Calculated properties

1. 1T-palladium ditelluride: DFT-PBE net magnetic moment μ 0.00 μ_B/atom
2. Sr2TiReO6 (space group Fm-3m, no. 225): DFT-r2SCAN net magnetic moment μ 0.00 μ_B/atom